Q: What does HSE06 give for VHf3C4 in I4/mmm, #139 (lattice parameters set to Hf3TaC4 values)?
A: The density of electronic states g(E) within roughly 0.2 eV on either side of the Fermi level is 0.253 states/eV per atom.